1. zinc-blende SiGe (F-43m), P on Ge's site next to a vacancy of Ge, an ordered alloy, net spin 1 μB at charge 0 and 0 μB at charge -1: DFT-r2SCAN (remark: the same atoms are lower as another defect; it has rearranged away from the named sites; a lower electronic state was found; other motions may carry the capture; the carrier changes its orbital on the way; one vibration describes it poorly; from an extrapolated curve; such barriers missed their lab check, and real ones can be far lower) ΔEb for e⁻ capture (Marcus), initial charge state 0 0.08 eV
2. hexagonal La2O3, O_{i} defect, spin state with total moment 0 μB for defect charge +2 and 1 μB for defect charge +1, metastable form of the defect at charge +1: DD-r2SCAN (remark: one charge is never the lowest (negative U); one vibration describes it poorly; the host also self-traps holes; from an extrapolated curve; such barriers missed their lab check, and real ones can be far lower) Marcus activation energy for hole capture by the defect in charge state +1 0.27 eV
3. wurtzite AlN (P63mc), B on Al's site next to a vacancy of N, net spin 1 μB at charge +2 and 0 μB at charge +1: HISS (remark: such barriers missed their lab check, and real ones can be far lower) ΔEb for e⁻ capture (Marcus), initial charge state +2 2.27 eV, classical h⁺ capture barrier (CCD curve crossing, q_initial = +1) 0.14 eV, Marcus activation energy for hole capture by the defect in charge state +1 0.11 eV
4. monoclinic HfO2 (P21/c), Cu_{i}-La_{Hf} complex, net magnetization 1 μB (q = -1), 0 μB (q = -2): DD-r2SCAN (remark: one charge is never the lowest (negative U); such barriers missed their lab check, and real ones can be far lower) ΔEb for e⁻ capture (Marcus), initial charge state -1 0.01 eV
5. low quartz (SiO2), F_{i}-Al_{Si} complex, net magnetization 0 μB (q = 0), 1 μB (q = -1): HISS (remark: the same atoms are lower as another defect; a lower electronic state was found; the carrier changes its orbital on the way; one vibration describes it poorly; such barriers missed their lab check, and real ones can be far lower) ΔEb for e⁻ capture (Marcus), initial charge state 0 0.11 eV, classical h⁺ capture barrier (CCD curve crossing, q_initial = -1) 0.17 eV, Marcus activation energy for hole capture by the defect in charge state -1 0.12 eV
6. anatase TiO2 (I41/amd), Mg_{Ti} defect, net magnetization 1 μB (q = -1), 0 μB (q = -2): DFT-HSE06 (remark: one charge is never the lowest (negative U); from an extrapolated curve; such barriers missed their lab check, and real ones can be far lower) ΔEb for e⁻ capture (Marcus), initial charge state -1 0.30 eV
7. alpha-Al2O3, Re_{Al} defect, net magnetization 1 μB (q = +3), 2 μB (q = +2): DFT-HSE06 (remark: such barriers missed their lab check, and real ones can be far lower) Marcus activation energy for hole capture by the defect in charge state +2 0.00 eV
8. InGaZnO4 (P2/m), Li_{Zn}-Li_{Zn} complex, no cation disorder, net spin moment per supercell 1 μB in charge state +1 and 0 μB in charge state 0: DD-r2SCAN (remark: from an extrapolated curve; such barriers missed their lab check, and real ones can be far lower) ΔEb for e⁻ capture (Marcus), initial charge state +1 0.47 eV, classical h⁺ capture barrier (CCD curve crossing, q_initial = 0) 0.02 eV, Marcus activation energy for hole capture by the defect in charge state 0 0.02 eV
9. HfZrO4 (Pc), interstitial O, net spin 1 μB at charge +1 and 0 μB at charge 0: DFT-HSE06 (remark: one charge is never the lowest (negative U); the carrier changes its orbital on the way; the host also self-traps holes; such barriers missed their lab check, and real ones can be far lower) Marcus activation energy for hole capture by the defect in charge state 0 0.03 eV
10. antiferrodistortive SrTiO3, Ir_{Ti} defect, net magnetization 3 μB (q = +2), 2 μB (q = +1): DD-r2SCAN (remark: the carrier changes its orbital on the way; depends on the cell's size; may include a distortion of the host itself; such barriers missed their lab check, and real ones can be far lower) ΔEb for e⁻ capture (Marcus), initial charge state +2 0.54 eV, classical h⁺ capture barrier (CCD curve crossing, q_initial = +1) 0.12 eV, Marcus activation energy for hole capture by the defect in charge state +1 0.11 eV
11. wurtzite BeO (P63mc), vacancy of Be, net spin 2 μB at charge 0 and 1 μB at charge -1: HISS (remark: the carrier changes its orbital on the way; such barriers missed their lab check, and real ones can be far lower) Marcus activation energy for hole capture by the defect in charge state -1 0.16 eV
12. diamond cubic Si (Fd-3m), S on Si's site next to interstitial O, net spin 0 μB at charge +2 and 1 μB at charge +1: DD-r2SCAN (remark: other motions may carry the capture; the carrier moves to other atoms on the way, and a lower barrier may exist; such barriers missed their lab check, and real ones can be far lower) ΔEb for e⁻ capture (Marcus), initial charge state +2 0.41 eV